{"formula": "HCOOH(ads) → CHOH(ads) + O(ads) on Rh(111) at a CO precoverage of 6.0 nm⁻²", "case": "cell cross-section 1.01 nm^2", "xc": "rev-vdW-DF2", "stretched O-C bond length in the TS geometry (bond breaking) [Å]": 2.03, "abs(ν_imag) at the TS, rigid slab [cm^-1]": 347, "net adsorbate charge at the transition state from Bader analysis [e]": -0.38, "zero-point vibrational energy correction to the forward reaction barrier [eV]": -0.07}
{"formula": "cyclo[CH(O)CHCHCHCH]_ads → Cp_ads + O_ads on the (101̄1) facet of Ru", "xc": "rev-vdW-DF2", "stretched O-C bond length in the TS geometry (bond breaking) [Å]": 1.96, "abs(ν_imag) at the TS, rigid slab [cm^-1]": 372, "net adsorbate charge at the transition state from Bader analysis [e]": -1.07, "zero-point vibrational energy correction to the forward reaction barrier [eV]": -0.09}
{"formula": "*CF₂O → *CF₂ + *O over W(110)", "xc": "rev-vdW-DF2", "stretched O-C bond length in the TS geometry (bond breaking) [Å]": 1.69, "abs(ν_imag) at the TS, rigid slab [cm^-1]": 359, "net adsorbate charge at the transition state from Bader analysis [e]": -1.26, "zero-point vibrational energy correction to the forward reaction barrier [eV]": -0.02}
{"formula": "cyclo[CH(O)CHCHCHCHCH]* decomposition to C₆H₆* and adsorbed atomic oxygen on the (321) surface of molybdenum", "xc": "rev-vdW-DF2", "stretched O-C bond length in the TS geometry (bond breaking) [Å]": 1.79, "abs(ν_imag) at the TS, rigid slab [cm^-1]": 440, "net adsorbate charge at the transition state from Bader analysis [e]": -1.57, "zero-point vibrational energy correction to the forward reaction barrier [eV]": -0.05}
{"formula": "the reaction CF2O* → CF2* + O* on Ir(211)", "xc": "rev-vdW-DF2", "stretched O-C bond length in the TS geometry (bond breaking) [Å]": 1.99, "abs(ν_imag) at the TS, rigid slab [cm^-1]": 388, "net adsorbate charge at the transition state from Bader analysis [e]": -0.73, "zero-point vibrational energy correction to the forward reaction barrier [eV]": -0.03}
{"formula": "the reaction COOH* → COH* + O* on Co(0001)", "xc": "rev-vdW-DF2", "stretched O-C bond length in the TS geometry (bond breaking) [Å]": 1.75, "abs(ν_imag) at the TS, rigid slab [cm^-1]": 508, "net adsorbate charge at the transition state from Bader analysis [e]": -0.93, "zero-point vibrational energy correction to the forward reaction barrier [eV]": -0.08}